Calculated properties

- diamond (C), N-vacancy pair (N_{C}–V_{C}), charge -2, spin 1/2, about Cs symmetry, nucleus: C with 3 C at 1.48 to 1.51 Å, with the most spin, mean of 2 alike: PBEsol on HSE06 geometries A_iso(¹³C) 176 MHz, dipolar part of the ¹³C hyperfine interaction, (A∥ − A_iso)/2 35.5 MHz, Voronoi spin population of the atom 0.341 electrons
- parallel PtSe₂-on-SnS₂ heterobilayer sliding from the AbC AbC to the AbC BcA configuration, sites lettered from the bottom, anions in capitals, strained to a common lattice: HSE06-D3(BJ) on r2SCAN+rVV10 geometries (remark: not checked against measurements) change in the electrostatic potential discontinuity, top-side minus bottom-side vacuum 78.2 mV, 2D switchable OOP polarization (half the absolute change in dipole moment per area) 0.346 pC/m
- bare W(110) surface relative to amorphous TiO₂ with 4.1 OH nm⁻², initial uptake of tetrakis(dimethylamido)hafnium after the inhibitor butanal (100 Pa; a full layer wherever it stays), precursor at 10 Pa: transition-state theory on rev-vdW-DF2//r2SCAN+rVV10 (no better than guessing on published processes) (remark: this method missed its lab check on sticking probabilities; first steps on ideal surfaces, not a film's selectivity; one patch of a glass that a learned potential made; this approach missed its lab check on selectivity; uptake on TiO2 is rough; uptake on W(110) may be too high) log10 of the W(110)/TiO₂ uptake rate ratio at 150 °C -19.7, log10 of the W(110)/TiO₂ uptake rate ratio at 250 °C -18.0, log10 of the W(110)/TiO₂ uptake rate ratio at 350 °C -16.8
- otherwise H-passivated 4H-SiC(0001̄) surface with bilayer-high steps, reaction SiCl3CH3(g) → SiCl2CH3* + Cl* (dissociative adsorption; SiCl2CH3 goes to the C atom and Cl to the Si atom) at an atom of a step's edge and a top atom bonded to it (bare Si and bare C), 2.62 nm² cell: HSE06-D3(BJ)//r2SCAN+rVV10 (remark: not checked against measurements) adsorption energy of the reactant before it reacts (negative values mean binding) -0.71 eV, product energy referenced to the separated reactants -3.58 eV
- Ta(NtBu)(NEt2)3 adsorbed on Ru(0001), with a full layer of H in fcc hollows, coverage 0.63 per nm², reacted: TaC16H40N4 (with H from the surface, unbound): vdW-DF2 (remark: not checked against measurements; other products may be lower) reactive adsorption energy from the gas (negative if exothermic) -1.43 eV
- a-InGaZnO (In:Ga:Zn = 1:3:2), O atom (neighbours Ga at 1.84 Å (which has 4 O), In at 2.09 Å (5 O), In at 2.16 Å (6 O)), defect-free, quenched sample 3, 1 eV broadening, energy scale calibrated to ZnO's measured peak: LAK with a full core hole on r2SCAN geometries (remark: such values missed their lab check; a learned potential made the glass) energy position of peak 5 of 6 in the O K-edge X-ray absorption near-edge structure 541.9 eV, energy position of peak 6 of 6 in the O K-edge X-ray absorption near-edge structure 544.4 eV
- Mo (110), bare, reaction MoCl5 → MoCl4* + Cl* at a full inhibitor layer of 3-hexyne (bound by hexyne → C6H9* + ½ H2; 3.3 per nm²), 1.54 nm² cell, gas at 10 Pa: transition-state theory on optB88-vdW//r2SCAN+rVV10 (remark: not checked against measurements; a product has no bond to the surface, and might desorb; each molecule is taken to wait as the bound ion; from a constrained structure, not a true saddle; the adsorbed precursor is ionized, so this holds only at about one per cell; the product can fall back, so it assumes a further step that takes 1 s; the top may be a constrained point on the way into the layer; with estimated vibrations) log10 of the net rate per site in s⁻¹ at 250 °C, for this reaction in the absence of competing ones 2.7, log10 of the net rate per site in s⁻¹ at 400 °C, for this reaction in the absence of competing ones -0.5, log10 of the net rate per site in s⁻¹ at 550 °C, for this reaction in the absence of competing ones -3.0
- ring species cyclo[CH(CH₃)CH₂CH₂CH₂CH₂] adsorbed on Si-terminated PtSi(011), axes ordered b < a < c: r2SCAN+rVV10//rev-vdW-DF2 (remark: the same calculation in rev-vdW-DF2 missed its lab check) energy of adsorption (negative = exothermic) -0.57 eV, E_form using CH₄ gas and H₂ gas as references 3.99 eV
- the reaction CHNH* → CH* + NH* on Si-terminated MnP-type RhSi(011) (axes b < a < c): rev-vdW-DF2 C-N separation at the saddle point for the dissociating bond 2.52 Å, magnitude of the TS imaginary frequency with the slab atoms held fixed 189 cm⁻¹, net Bader charge on the adsorbate in the activated complex -1.82 e, ZPE correction to the forward barrier -0.11 eV
- oxygen-deficient antipolar Pbca Hf₀.₅Zr₀.₅O₂ with cation fractions of 3.12% Al and 3.12% Ga compensated by vacancies at 1.56% of the oxygen positions, stress-free, one quasi-random Hf15Zr15AlGaO63 cell: LDA (remark: not checked against measurements) relative energy with respect to the ferroelectric Pca2_1 phase -5.4 meV per formula unit
- CdTe (cadmium telluride) [F4̄3m], in tension along [110], other stresses relaxed: r2SCAN transverse strain perpendicular to the loading direction and to [001] at 15% tensile strain 1.0 %, transverse strain perpendicular to the loading direction and to [001] at 17.5% tensile strain 1.3 %, transverse strain perpendicular to the loading direction and to [001] at 20% tensile strain 1.5 %, transverse strain perpendicular to the loading direction and to [001] at 22.5% tensile strain 1.5 %, transverse strain perpendicular to the loading direction and to [001] at 23.8% tensile strain 1.5 %, transverse strain perpendicular to the loading direction and to [001] at 25% tensile strain 1.5 %
- In interstitial in a-TiN, relaxed from the largest voids, mean over sites: r2SCAN (remark: this method missed its lab check; a learned potential made the glass; other atoms move most in some hops; the glass settled further at some sites; single hops understate the barrier to diffusion) Em of the easiest single hop 2.83 eV, saddle-point energy of the lowest-barrier hop relative to bulk In 4.13 eV
- alpha-Ti [P6₃/mmc], vacancy-assisted diffusion of substitutional Au on Ti sites, path: the lowest for long-range travel within one plane: r2SCAN Em 0.97 eV
- the reaction cyclo[C(CHC)CCHCHCH]* → cyclo[CCCHCHCH]* + CHC* on Al-terminated RuAl(100): RPBE//rev-vdW-DF2 activation energy from the adsorbed reactant 1.47 eV
- clean TiN(100), reaction [C4H9S]* + MoOCl4 → Cl* + [C4H9S]MoOCl3 at a full inhibitor layer of butanethiol (bound by BuSH → C4H9S* + ½ H2; 5.6 per nm²), 1.78 nm² cell: r2SCAN+rVV10 (remark: not checked against measurements; in the adsorbed product the ligand only bridges to the surface; other bonds change too; the reference layer relaxed to a lower form) adsorbed-product state energy with respect to the isolated reactants -0.39 eV
- O at the coincidence-site interface joining Cu(001) to TiN(001), one solute atom per 0.83 nm², matched at 13:9 surface cells, rotated by 33.7°, TiN strained by 1.5% and 1.5%: r2SCAN (remark: not checked against measurements; an idealized interface, with no sites tried inside the TiN) E_seg^FS, interstitial solute from bulk Cu to the TiN fracture surface (negative = bound) -3.87 eV
- TaN (tantalum nitride) [Fm3̄m], in tension along [111], other stresses relaxed: r2SCAN (remark: in r2SCAN the structure is unstable, or nearly so, even before it's strained) lateral strain ε_lat parallel to [11̄0] at 60% axial extension -8.9 %
- diamond cubic Si, N-O pair (Nᵢ–Oᵢ), in its lowest form at each charge: DD-r2SCAN lowest eigenvalue of the elastic dipole tensor in charge state +1, with the Fermi level at the VBM (positive for lattice expansion) -4.1 eV, median eigenvalue of Pij for q = +1 and EF = Ev (positive = lattice expansion) 7.2 eV, largest principal value of the elastic dipole tensor in charge state +1 with the Fermi level at the VBM (positive for lattice expansion) 21.1 eV
- HfO₂(1̄11) (monoclinic, hydroxylated, 2.3 terminal OH nm⁻² + 2.3 bridging OH nm⁻²), Cl atom (in Cl3MoO; bonded to Mo, and to Hf of the surface; Cl-Mo 2.56 Å, Cl-surface Hf 2.62 Å) of the adsorbed product of the step O-H* + MoOCl4 → O-MoOCl3* + HCl, coverage 0.76 per nm²: r2SCAN on r2SCAN+rVV10 geometries (remark: the product may have lower forms) ground-state Bader charge of Cl -0.62 e, final-state Bader charge of Cl, including the core-hole charge 0.04 e, Bader electrons gained by the adsorbate upon core-hole creation (overestimates the charge transfer) 0.29
- Al-Mo compound Al₅Mo [R3̄c], Mo antisite on the Al site, the 12c Al site: r2SCAN relaxation volume in a 192-site supercell 0.8 Å³, d_min(defect–Al) 2.63 Å, Mo defect-atom offset from the site center, Δr 0.08 Å
- sinoite (Si₂N₂O), O-vacancy pair (O_{N}–V_{Si}), charge 0, spin 1/2, about C1 symmetry, nucleus: N with 1 N at 1.39 Å and 2 Si at 1.85 to 1.93 Å, with the most spin: DD-PBE0 on HSE06 geometries a_iso(¹⁴N) 29.8 MHz, ¹⁴N dipolar HFCC A_dip (A∥ = A_iso + 2A_dip) 29.9 MHz, e²Qq/h (¹⁴N) 3.75 MHz, Voronoi spin population of the atom 0.559 electrons
- Ni-Al compound Ni₃Al [Pm3̄m], interstitial Cl, most stable site, Cl next to 6 Ni: r2SCAN (remark: run without spin, though r2SCAN would give the crystal moments) Cl Bader charge -0.72 e, volume of the Cl atom's Bader basin 11.7 Å³
- electron-induced ion-pair dissociation of gaseous Rh(CO)(NO) into CO⁺ and Rh(NO)⁻: ωB97M-V//ωB97X-D3(BJ) (remark: not checked against measurements) thermochemical onset at 0 K 15.13 eV
- a-InGaZnO (In:Ga:Zn = 2:1:2), O atom (neighbours Ga at 1.84 Å (which has 3 O), In at 2.12 Å (4 O), In at 2.24 Å (6 O); 3.06 Å from the defect) at an O vacancy (charge +1; the missing O was bonded to 2 In, 1 Ga and 1 Zn; nearest metals Ga at 1.8 Å, Zn at 1.9 Å, In at 2.7 Å, In at 2.8 Å and Zn at 3.3 Å): HSE06 on r2SCAN geometries (remark: a learned potential made the glass; this form is never the stable one in HSE06) s contribution to the local spin moment in the PAW sphere 0.005 electrons, atomic p spin population (PAW sphere) 0.052 electrons
- gaseous ZrCl2(NH2)⁻, singlet, anion of: amidodichlorozirconium: PBE0-D3(BJ)//ωB97X-D3(BJ) singlet–triplet electronic energy gap (ET − ES) 0.10 eV
- [MoOF(OH)₃]- (solvent: water), distorted square pyramidal, doublet: B3LYP-D4/C-PCM with no outer waters d(O–H) of the most positively charged hydrogen 0.971 Å, zero-point vibrational energy (ZPVE) 116.8 kJ/mol, coordination number of Mo 5
- isolated system of one neutral nitrogen atom and one neutral lutetium atom, lowest electronic state found, spin-unrestricted: scalar-relativistic ωB97M-V (remark: unlike r2SCAN's) difference between the numbers of majority- and minority-spin electrons at 0.2 Å 2, difference between the numbers of majority- and minority-spin electrons at 0.25 Å 2, difference between the numbers of majority- and minority-spin electrons at 0.3 Å 2, difference between the numbers of majority- and minority-spin electrons at 0.35 Å 2, difference between the numbers of majority- and minority-spin electrons at 0.4 Å 2, difference between the numbers of majority- and minority-spin electrons at 0.45 Å 2
- the reaction MoN(CO)2* → MoN(CO)* + CO* on Mo/N-terminated β-Mo2N(001): r2SCAN+rVV10//rev-vdW-DF2 (remark: this method puts whole depositions too far uphill) reaction energy with each species adsorbed separately 0.39 eV
- Pt(MeCp)Me3 adsorbed on bare amorphous InGaZnO4, coverage 0.86 per nm², intact: HSE06-D3//r2SCAN+rVV10 (remark: not checked against measurements; one small patch, and a learned potential made the glass) adsorption energy, defined as E(adsorbate/surface) − E(surface) − E(free adsorbate) -1.53 eV
- bixbyite In2O3 [Ia-3], Ag on In's site, C2-symmetric In site, neutral, 1e20 defects/cm³: HSE06 (partly with r2SCAN force constants) + T-matrix and Boltzmann transport (remark: the same calculation in r2SCAN missed its lab check; the change in the bonds probably reaches beyond the atoms calculated) 300 K lattice thermal conductivity with phonon MFPs boundary-limited to 20 nm 3.65 W/(m K), 300 K lattice thermal conductivity with phonon MFPs boundary-limited to 100 nm 5.97 W/(m K), 300 K lattice thermal conductivity with phonon MFPs boundary-limited to 1000 nm 9.86 W/(m K)
- PH₃ on CsCl-type RuSi(110) terminated by both Ru and Si: rev-vdW-DF2 (remark: this method missed its lab check on binding energies; some starts fell apart, so it may be short-lived) harmonic free energy of adsorption at 10 Pa and 200 °C -0.28 eV, harmonic free energy of adsorption at 10 Pa and 300 °C -0.06 eV, harmonic free energy of adsorption at 10 Pa and 400 °C 0.17 eV
- Al(N(CH₃)₂)2(acac) adsorbed on the Al/Rh-terminated RhAl(110) surface, acac: acetylacetonate: optB88-vdW//rev-vdW-DF2 (remark: the same calculation in rev-vdW-DF2 missed its lab check on binding energies) harmonic free energy of adsorption at 10 Pa and 200 °C -0.53 eV, harmonic free energy of adsorption at 10 Pa and 300 °C -0.15 eV, harmonic free energy of adsorption at 10 Pa and 400 °C 0.22 eV